Computed values

Q: What does DFT-PBE give for PdPt4Ga3 (Pbam)?
A: The G-modulus is 37 GPa and the Young modulus is 105 GPa.

Task: estimate the DFT-r2SCAN result for Ba2ReTcO6 (Fm-3m).
Answer: calculated density 8.27 g/cm³, signed distance to the hull of all other phases (positive above) 14 meV/atom and atomisation energy per atom 5.86 eV/atom